AgAl2 [P4/nmm] by DFT (r2SCAN) => unscreened plasma frequency 8.21 eV, rms Fermi velocity ⟨v_F²⟩^(1/2) 12.5 ×10⁵ m/s, figure of merit ρ0λ 9.46 ×10⁻¹⁶ Ω m², ωp,min 5.86 eV, largest intraband plasma frequency 9.16 eV, ρλ product along the best axis 7.74 ×10⁻¹⁶ Ω m²